DFT results

[band alignment (HSE06, as a correction to r2SCAN)] GdBO3 (Pnma), (011) surface, against: SiC (remark: about 1.0 eV less on a face of like energy; the crystal distorts in a learned potential): barrier for electrons from cubic SiC by HSE06 = 4.12 eV
[band alignment (HSE06, as a correction to r2SCAN)] GaTaO₄ (gallium tantalate) (C2/m), (0 0 1) facet, against: SiC: barrier for electrons from cubic SiC by HSE06 = 1.97 eV, barrier for holes from cubic SiC by HSE06 = 1.66 eV, limiting barrier from cubic SiC by HSE06 at the most stable face = 1.66 eV
[band alignment (HSE06, as a correction to r2SCAN)] AlTaO₄ (aluminum tantalate) (C2/m), (0 0 1) facet (remark: about 0.4 eV less on a face of like energy): barrier for electrons from cubic SiC by HSE06 = 1.81 eV
[band alignment (HSE06, as a correction to r2SCAN)] scandium aluminate perovskite, (1 1 2) facet, against: SiC: barrier for electrons from cubic SiC by HSE06 = 2.57 eV, barrier for holes from cubic SiC by HSE06 = 1.82 eV, limiting barrier from cubic SiC by HSE06 at the most stable face = 1.82 eV
[band alignment (HSE06, as a correction to r2SCAN)] LaSc(BO3)2 (P21), (001) surface, against: SiC (remark: about 0.7 eV less on a face of like energy): barrier for electrons from cubic SiC by HSE06 = 3.05 eV
[band alignment (HSE06, as a correction to r2SCAN)] Ca₂GaTaO₆ (P2₁/c), (0 0 1) facet, against: SiC (remark: from the mean of two faces 2.0 eV apart; about 1.8 eV less on a face of like energy): barrier for electrons from cubic SiC by HSE06 = 3.75 eV